First-principles data

tetragonal Mo5Pt4 [#139] | MEAM (force field) | lowest optical phonon at the zone centre (negative if imaginary): 80.47 cm⁻¹
beta-magnesium molybdate, Cu_Mg defect (site 1 of 2), 1 in 4 | r²SCAN | net spin moment of the cell: 1 μB | largest spin moment on one atom: 0.722 μB
tetragonal SrCuGa2Al(100) surface [#119], 10.5 Å film | r²SCAN+SOC | surface energy: 1.08 J/m2
tetragonal In3BiTe4 [#139] | PET-MAD-S 1.6 (machine-learned potential) | lowest optical phonon at the zone centre (negative if imaginary): 32.84 cm⁻¹